Simulation summary

Formula  Symmetry  Theory  Energy relative to the composition-weighted average of ZrS$_2$ and ZrSe$_2$ in their P21/c forms [meV atom⁻¹]
triclinic Zr$_4$Se$_5$S$_3$  P1  r2SCAN+D3(BJ)  16.11